Calculated properties

monoclinic K2ZnCl4 (space group C2/m) by DFT (LDA) (remark: doubtful: it includes the strain energy of another functional's geometry) -> formation energy -1.76 eV/atom